* In$_{3}$GaAl$_{4}$P$_{8}$ (indium gallium aluminum phosphide) [#156], point defect $\mathrm{V_{P}}^{0}$ (site 8 of 8), 48-atom cell, μ$_{i}$ = μ$_{i}$(pure element): MACE-MPA-0+D3(BJ) (machine-learned potential) ΔE$_{f}$ 3.4 eV
* Ca$_{2}$Pt$_{3}$NiGe$_{4}$ (calcium platinum nickel germanide) [#115], point defect $\mathrm{Ni_{Pt}}^{0}$ (5-fold site), 30-atom cell, μ$_{i}$ = μ$_{i}$(pure element): SevenNet-0 (machine-learned potential) ΔE$_{f}$ 0.6 eV
* CuAu-ordered Ga$_{2}$AsSb, point defect $\mathrm{V_{As}}^{0}$, 32-atom cell, μ$_{i}$ = μ$_{i}$(pure element): PET-OMAD-S+D3(BJ) (machine-learned potential) ΔE$_{f}$ 2.7 eV
* Hf-Ga-Al compound Hf$_{2}$Ga$_{2}$Al [#127], point defect $\mathrm{V_{Al}}^{0}$, 40-atom cell, μ$_{i}$ = μ$_{i}$(pure element): TM (remark: doubtful: it includes the strain energy of another functional's geometry) ΔE$_{f}$ 2.3 eV
* RhCo$_{3}$N (rhodium cobalt nitride) [#221], point defect $\mathrm{Co_{Rh}}^{0}$, 40-atom cell, μ$_{i}$ = μ$_{i}$(pure element): r²SCAN ΔE$_{f}$ 0.2 eV
* YGe (yttrium germanide) [#15], point defect $\mathrm{C_{i}}^{0}$, in the germanium-rich limit, using a cell of 32 atoms: LDA (remark: doubtful: it includes the strain energy of another functional's geometry) ΔE$_{f}$ 1.9 eV
* Ti$_{3}$Cr$_{2}$Si$_{3}$ (titanium chromium silicide) [#193], point defect $\mathrm{V_{Si}}^{0}$, 32-atom cell, μ$_{i}$ = μ$_{i}$(pure element): PBEsol ΔE$_{f}$ 3.7 eV
* CsCl-type OsSi, point defect $\mathrm{V_{Si}}^{0}$, in the silicon-rich limit, using a cell of 32 atoms: HSE06 (remark: doubtful: it includes the strain energy of another functional's geometry) ΔE$_{f}$ 2.1 eV
* CdHg$_{2}$Zn$_{3}$Se$_{6}$ (cadmium mercury zinc selenide) [#25], point defect $\mathrm{V_{Se}}^{0}$ (site 3 of 6), 24-atom cell, μ$_{i}$ = μ$_{i}$(pure element): PET-OMat-S (machine-learned potential) ΔE$_{f}$ 1.4 eV
* AlGaAsSb [#115], point defect $\mathrm{V_{Ga}}^{0}$, 32-atom cell, μ$_{i}$ = μ$_{i}$(pure element): r²SCAN ΔE$_{f}$ 3.0 eV
* NaAg$_{3}$HfS$_{4}$ (sodium silver hafnium sulfide) [#215], point defect $\mathrm{V_{Hf}}^{0}$, 36-atom cell, μ$_{i}$ = μ$_{i}$(pure element): SCAN+rVV10 (remark: doubtful: it includes the strain energy of another functional's geometry) ΔE$_{f}$ 8.3 eV
* La-Pt-Zn-Ga compound La$_{2}$PtZn$_{3}$Ga$_{4}$ [#115], point defect $\mathrm{V_{Ga}}^{0}$ (site 2 of 3), 40-atom cell, μ$_{i}$ = μ$_{i}$(pure element): r²SCAN ΔE$_{f}$ 1.5 eV
* Sr-Zn-Ga-Al compound Sr$_{2}$ZnGa$_{4}$Al$_{3}$ [#115], point defect $\mathrm{Al_{Ga}}^{0}$ (site 1 of 3), 30-atom cell, μ$_{i}$ = μ$_{i}$(pure element): HSE06 (remark: doubtful: it includes the strain energy of another functional's geometry) ΔE$_{f}$ 0.2 eV
* Mg-Y-Au-Ga compound Mg$_{3}$Y$_{3}$Au$_{2}$Ga [#189], point defect $\mathrm{Ga_{i}}^{0}$, 27-atom cell, μ$_{i}$ = μ$_{i}$(pure element): r2SCAN+SOC (remark: doubtful: it includes the strain energy of another functional's geometry) ΔE$_{f}$ 1.2 eV
* CdS (cadmium sulfide) [#160], point defect $\mathrm{V_{S}}^{0}$ (site 3 of 3), in the sulfur-rich limit, using a cell of 24 atoms: r²SCAN ΔE$_{f}$ 3.2 eV
* Cd6HgS5Se2 [R3m], neutral S vacancy (site 2 of 5), 42-atom cell, from the pure elements: vdW-DF3-opt1 (remark: doubtful: it includes the strain energy of another functional's geometry) ΔE$_{f}$ 2.9 eV